First-principles data

| formula | symmetry | case | functional | remark | result |
|---|---|---|---|---|---|
| ordered Hf0.5Zr0.5O2 | P-1, #2 | Pd-for-Zr substitution, an ordered alloy | HSE | - | shortest Pd–O bond length, q = -3 2.07 angstrom; displacement of Pd from the lattice site in charge state -3 0.78 angstrom; shortest Pd–O bond length, q = -4 1.96 angstrom; displacement of Pd from the lattice site in charge state -4 1.25 angstrom |
| NiCl on the Ni/Si-terminated (111) surface of NiSi at an initial I coverage of 5.2 atoms nm⁻² | - | 1.16 nm² cell | rev-vdW-DF2 | the layer rearranges into a higher form than its reference, and a lower one may exist | shortest Ni-Si distance (adsorbate Ni, surface Si) 2.26 angstrom; shortest adsorbate-surface Ni-Ni bond length 2.56 angstrom; shortest Cl-Si distance (adsorbate Cl, surface Si) 2.18 angstrom; Ni-Cl bond length of the adsorbed species 2.38 angstrom |
| gaseous MoCl(CO)2 | - | name: dicarbonylchloromolybdenum | G0W0@ωB97X-D3(BJ)//ωB97X-D3(BJ) | not checked against measurements; a ground state's spin is unsure | binding energy of occupied level 7 counted down from the HOMO, degenerate levels counted once 12.4 eV; binding energy of occupied level 8 counted down from the HOMO, degenerate levels counted once 15.2 eV; binding energy of occupied level 9 counted down from the HOMO, degenerate levels counted once 15.6 eV; binding energy of occupied level 10 counted down from the HOMO, degenerate levels counted once 16.0 eV; binding energy of occupied level 11 counted down from the HOMO, degenerate levels counted once 16.5 eV; binding energy of occupied level 12 counted down from the HOMO, degenerate levels counted once 19.3 eV |
| hydroxylated monoclinic ZrO2(-111), with 4.5 bridging OH per nm² | - | Zr atom (in C5H5Zr; bonded to 5 C, and to 3 O of the surface) of the adsorbed product of the step O-H* + (O)2Zr(C5H5)(NMe2)* → (O)3Zr(C5H5)* + HNMe2 (earlier: ZrCp(NMe2)3 binds at O-H and loses NMe2 as HNMe2, then the grafted group loses NMe2 as HNMe2 to another O-H), coverage 0.75 per nm² | HSE06 ΔSCF on r2SCAN+rVV10 geometries | its lab check passed, but had no case like this; its calibration, in a metal, may not carry over; the product may have lower forms; less sure for a transition metal in a compound | Zr 3d5/2 BE (vs. E_vac of the adsorbate-free surface, one-point calibration to experiment) 185.84 eV |
| α-quartz SiO2(0001) slab at a geminal hydroxyl coverage of 9.7 OH/nm² | - | etch step (*O)2SiF(OH) + HF(g) + NH3(g) → (*O)2SiF2 + H2O(g) + NH3(g) (HF replacing OH, with NH3 as the proton's relay), 1.44 nm² cell | r2SCAN+rVV10 | this method missed its lab check on barriers; a higher saddle may lie on the way; a proton is already shared or passed in the adsorbed state; the saddle covers only a later part of the step; the saddle may be that of another motion | barrier height ΔE‡ above the adsorbed pre-reaction complex 0.75 eV |
| hexagonal La2O3 | P-3m1 | Y on La's site next to interstitial H, charge 0, spin 1/2, about Cs symmetry, nucleus: La with 7 O at 2.35 to 2.74 Å, 4.81 Å from the atom with the most spin, mean of 2 alike | PBEsol on HSE06 geometries | this charge is never the stable one | spin density integrated over the atom's Voronoi cell 0.005 electrons |
| ZnO(0001) (wurtzite, hydroxylated, 5.6 bridging OH/nm²) | - | N atom (in C3H10NOSn; bonded to 2 C and Sn, and to Zn of the surface) of the adsorbed product of the step O-SnMe(NMe2)2* + H2O → O-SnMe(NMe2)(OH)* + HNMe2 (earlier: SnMe(NMe2)3 binds at O-H and loses NMe2 as HNMe2), coverage 0.92 per nm² | HSE06 ΔSCF on r2SCAN+rVV10 geometries | not checked against measurements; the slab has an unscreened polarization field; the product may have lower forms | core-level N 1s binding-energy shift (relative to N bonded to 2 C and Sn in gaseous SnMe(NMe2)3) -1.50 eV |
| P63mc ZnO containing 2.6×10²¹ cm⁻³ of Mn_Zn substitutional defects (6.25% of Zn sites) | - | periodic array of neutral dopants, at the undoped r2SCAN lattice, no spin-orbit coupling | LAK on r2SCAN geometries | not checked against measurements; one dopant per cell can't show mixed charge states | number of free carriers each dopant contributes to the host bands 0.00 |